Formula, Method, "C–O distance in the transition state, breaking bond [Å]", "Rigid-slab imaginary frequency at the first-order saddle point, given as a positive number [cm⁻¹]", net Bader charge on the adsorbate in the activated complex [e], ZPE(TS) − ZPE(reactant state) [eV]
the reaction CO* → C* + O* on Al/Rh-terminated RhAl(110), rev-vdW-DF2, 1.78, 474, -1.51, -0.08